First-principles data

Mg2AlO2(BO3) (Pbam) | HSE | computed lowest direct bandgap: 7.30 eV
cubic GaN, doped with 10^16.5 cm⁻³ Mg, grown at 1200 °C with anion share 1 and 10^−1 bar of hydrogen, annealed at 900 °C | HSE (33% exact exchange) (remark: hydrogen from H2 or its compound with the anion, whichever gives it the lower chemical potential) | acceptor ionization energy: 0.351 eV
Rb3TlCl4 (#229) | r2SCAN+rVV10 | net magnetization: 0.0 μB per atom
PbHf3Si4O16 (#115) | r2SCAN+rVV10 | enthalpy of formation: -3.1 eV atom⁻¹
CaScGe2 (#11) | r²SCAN | volume per atom: 22 Å³/atom
AgAlSeS (#156) | r2SCAN+rVV10 | volume per atom: 20 Å³/atom
Li2ZrI6 (#148) | r2SCAN+rVV10 | enthalpy of formation: -1.2 eV atom⁻¹
K2VO2(PO4) (#11) | r²SCAN | net magnetization: 0.0 μB per atom
WS2, doped with 10^20.61 cm⁻³ Nb, grown at 1100 °C with anion share 0.8 | Our DFT code (r2SCAN) (remark: in holes, at the solubility limit) | log10 of the doping limit per cubic centimeter: 20.87
ThCu2P2 (#164) | r²SCAN | theoretical density: 7.74 g/cc | energy above the convex hull of competing phases: 27 meV/atom | E_coh per atom: 4.98 eV atom⁻¹
H|Si5|Cl at −0.2% strain with 18×10¹² holes per cm² | Quantum ESPRESSO (PBE, charged gate) | Vg: -1.53 V | capacitance-equivalent thickness t_CET: 1.79 nm
HgInGaS4 (I-4), (100) surface | r²SCAN | ionization potential (semilocal DFT): 7.03 eV | semilocal EA: 5.24 eV
silicon dimer functionalized with NC– (left) and –CH3 (right) at a strain of −2% | VASP (PBE, half hole) | Si 2p chemical shift for the right-hand atom: 0.35 eV
chalcopyrite AgInTe2 | r2SCAN+rVV10 | net magnetization: 0.0 μB per atom
GaTeCl (#58) | r²SCAN | enthalpy of formation: -0.9 eV atom⁻¹
Ba2OsH6 (#225) | G₀W₀@r2SCAN | computed minimum direct gap minus fundamental gap from G0W0, excluding exciton binding: 0.27 eV
Zn3Te2Se (#156) | r2SCAN+rVV10 | theoretical density: 5.60 g/cc | energy above the convex hull of competing phases: 26 meV/atom | E_coh per atom: 2.73 eV atom⁻¹
Pd4P (#114), (110) facet | RPBE | RPBE dissociative adsorption energy of CH4 (adjacent fragments): 0.87 eV
Sr3O(CO4) (I4/mcm) | r²SCAN | volume per atom: 13 Å³/atom
BaLa2Sc2O7 (#136) | r²SCAN | enthalpy of formation: -3.7 eV atom⁻¹
Ca3Si4 (Imma), (114) surface | r²SCAN | surface energy γ: 0.7 J/m^2
Mo2Ni3Si Laves phase | r²SCAN (remark: the magnetic order is undecided) | largest atom-resolved magnetic moment: 0.42 μB | magnetisation μ0M: 0.23 T | magnitude of the spin polarisation of the Fermi-level density of states: 16 % | energy gain of the FM state over the most stable alternative spin configuration: 0.0 meV per magnetic atom
half-Heusler VCoSb | r²SCAN | volume per atom: 16 Å³/atom
Ca2MgO2Cl2 (I4/mmm) | r2SCAN+rVV10 | volume per atom: 16 Å³/atom
Ba2ZnAsN (#11) | r²SCAN | net magnetization: 0.0 μB per atom
Y2AsI2 (R-3m) | vdW-DF-cx | theoretical density: 5.48 g/cc | total DOS at the Fermi energy: 0.28 per eV per atom
LaPt6B2 (#166) | r²SCAN | theoretical density: 15.59 g/cc | energy above the convex hull of competing phases: 35 meV/atom | E_coh per atom: 6.31 eV atom⁻¹ | total DOS at the Fermi energy: 0.36 per eV per atom
cubic antiperovskite Li3OI | r²SCAN | enthalpy of formation: -1.6 eV atom⁻¹
BeGa2O4 (P21/m) | r²SCAN | volume per atom: 11 Å³/atom
Na2LiBaH5 (#140) | r²SCAN | enthalpy of formation: -0.4 eV atom⁻¹
NV⁻ in 3C-SiC with cap Ge+Ge+Ge at (−2, −2, +1.2)% strain | Our DFT code (PBE) | ZPL: 1.174 eV | τ_rad: 68.8 ns | Stark dipole moment along z: 2.09 D
γ-FeSi2 | GGA-PBE | enthalpy of formation: -0.3 eV atom⁻¹ [expt.: FeSi2 (β-lebeauite, Cmce): formation enthalpy -19.4 kcal/mol (298 K)]